First-principles data

SiO2(101) (α-cristobalite) with 4.9 F nm⁻², etch step (*O)SiF3 + Cl(g) → *O• + SiClF3(g) (Cl• breaking the last Si-O back bond, from the Si side; once the site has reacted with 2 HF), 1.63 nm² cell by transition-state theory on r2SCAN+rVV10 (remark: this method missed its lab check on barriers; semilocal DFT tends to lower or remove radicals' barriers; the products lie above the transition state) -> common logarithm of the elementary-step rate constant in s⁻¹ at 25 °C, referenced to the adsorbed state -11.5, common logarithm of the elementary-step rate constant in s⁻¹ at 250 °C, referenced to the adsorbed state -1.0, common logarithm of the elementary-step rate constant in s⁻¹ at 600 °C, referenced to the adsorbed state 4.5